Computed values

Na2ZnS2 in Ibam by HSE06+D3 -> theoretical energy band gap 3.76 eV
K₂PdH₂ in Fdd2, no. 43 by r2SCAN -> theoretical energy band gap 1.81 eV
Sr4Sb2O in I4mm by HSE06 -> theoretical energy band gap 1.55 eV
LiBaN in P4₂/mmc, no. 131 by r2SCAN -> theoretical energy band gap 0.00 eV